{"compound": "zinc-blende GaAs", "system": "W_i", "method": "DFT-r2SCAN", "Q_Bader(W), q = +2 [e]": 0.67, "Q_Bader(W), q = +1 [e]": 0.53, "Q_Bader(W), q = 0 [e]": 0.38}
{"compound": "2H-MoTe2", "system": "Sb_Mo", "method": "DD-RSH-CAM", "shortest Sb–Te bond length, q = +1 [angstrom]": 2.80, "antimony displacement from the lattice site in the +1 charge state [angstrom]": 0.82, "shortest Sb–Te bond length, q = 0 [angstrom]": 2.79, "antimony displacement from the lattice site in the 0 charge state [angstrom]": 0.79, "shortest Sb–Te bond length, q = -1 [angstrom]": 2.83, "antimony displacement from the lattice site in the -1 charge state [angstrom]": 0.50}
{"compound": "a shorted capacitor of polar (Pca21) Hf0.5Zr0.5O2 (001) between O-ended IrO2(100) electrodes", "system": "8 cation planes thick, ordered alloy, rutile IrO2 strained to fit the film, abrupt single-domain model, polarization counted from cubic fluorite", "method": "PBEsol on r2SCAN+rVV10 geometries", "remark": "not checked against measurements; the film became distorted at an interface", "through-thickness electric field in the film (positive along P, negative against it) [MV/cm]": -9.1}
{"compound": "a-InGaZnO (In:Ga:Zn = 2:1:2)", "system": "H on metal at interstitial H (charge -1)", "method": "LAK on r2SCAN geometries", "remark": "such values missed their lab check, which had only other elements; a learned potential made the glass; some sites aren't minima in HSE06; some sites include a lasting rearrangement of the glass; most sites probably have a lower form", "size of the quadrupole coupling C_Q of ²H (mean over the 3 sites where it's bonded to 2 Zn) [MHz]": 0.063}
{"compound": "Ni", "space_group": "Fm-3m", "system": "in shear on (001) along [100], other stresses relaxed", "method": "DFT-PBEsol", "stiffness of the softest long-wavelength acoustic mode at a shear strain of 10.5% [GPa]": 13.2}
{"compound": "h-BN", "space_group": "P63/mmc", "system": "Co on B's site", "method": "DD-RSH-CAM", "remark": "this method missed its lab check on levels", "spectral width of the emission at T = 300 K (e⁻ capture, initial q = 0) [eV]": 0.61}
{"compound": "reconstructed fluorinated wurtzite ZnO(10-10) surface bearing F, after adsorption of 3.0 HF molecules per nm²", "system": "1.34 nm² cell", "method": "RPBE//r2SCAN+rVV10", "remark": "a rebuilt layer, which a real surface needn't reach", "shift of the vacuum level from the unmodified surface, relative to the potential deep in the slab [eV]": -0.46}
{"compound": "B2 CaCd", "space_group": "Pm-3m", "method": "PBEsol + Boltzmann transport with electron-phonon scattering", "remark": "the same calculation in r2SCAN missed its lab check on Hall coefficients for a constant mean free path", "ordinary low-field Hall coefficient RH at 295 K (negative for electrons) [×10⁻¹⁰ m³/C]": 0.580, "lattice-scattering-limited Hall mobility at 295 K [cm²/Vs]": 5.4}
{"compound": "reaction Al(Cp)* → Al* + (Cp)* on Al/Co-terminated CoAl(110)", "method": "harmonic transition-state theory on r2SCAN+rVV10//rev-vdW-DF2", "remark": "the same calculation in rev-vdW-DF2 missed its lab check on barriers; the slab's lower magnetic state isn't used", "decadic logarithm of the forward rate coefficient in s⁻¹ at 200 °C": 1.1, "decadic logarithm of the forward rate coefficient in s⁻¹ at 300 °C": 3.0, "decadic logarithm of the forward rate coefficient in s⁻¹ at 400 °C": 4.3, "lg(k_rev/s⁻¹) at 300 °C, site-normalised, unit coverages": 7.0, "log10 of the reactive uptake coefficient per gas-surface collision at T = 300 °C": 0.0}
{"compound": "homogeneous gas reaction in which SiHCl3 and SiH(CH3)3 swap ligands to yield SiH2Cl2 and SiCl(CH3)3", "method": "transition-state theory with Eckart tunneling on r2SCAN-D4//ωB97X-D3(BJ)", "remark": "not checked against measurements", "log10 of the high-pressure-limit rate constant (cm³ molecule⁻¹ s⁻¹) at 100 °C": -35.7, "log10 of the high-pressure-limit rate constant (cm³ molecule⁻¹ s⁻¹) at 200 °C": -31.3, "log10 of the high-pressure-limit rate constant (cm³ molecule⁻¹ s⁻¹) at 300 °C": -28.3, "log10 of the high-pressure-limit rate constant (cm³ molecule⁻¹ s⁻¹) at 400 °C": -26.3}
{"compound": "Ru(0001) (clean surface)", "system": "reaction C6H17N2Si* + H2 → SiMe2(NMe2)2 + H* at a full inhibitor layer of bis(dimethylamino)dimethylsilane (bound by SiMe2(NMe2)2 → SiC6H17N2* + ½ H2; 1.9 per nm²), 1.57 nm² cell, gas at 10 Pa", "method": "transition-state theory on r2SCAN+rVV10", "remark": "this method missed its lab check on layers' densities and losses; the loss may only thin the layer; the reference surface relaxed to a lower form", "log10 of the net rate per site in s⁻¹ at 150 °C, for this reaction in the absence of competing ones": -0.1, "log10 of the net rate per site in s⁻¹ at 250 °C, for this reaction in the absence of competing ones": 0.6, "log10 of the net rate per site in s⁻¹ at 350 °C, for this reaction in the absence of competing ones": 1.1, "log10 of the net rate per site in s⁻¹ at 450 °C, for this reaction in the absence of competing ones": 1.4}
{"compound": "Pca2_1 Hf0.5Zr0.5O2 (010) slab in vacuum (6 cation layers)", "system": "polar axis c, Hf and Zr in alternate planes, with 2 H2O taken up on each face per 27 Å² cell", "method": "r2SCAN+rVV10", "remark": "not checked against measurements; sensitive to the arrangement of H", "absolute value of the vacuum-level discontinuity across the film [eV]": 0.00, "IP − IP_bare (each from the bulk valence band edge and averaged over both faces) [eV]": -0.71}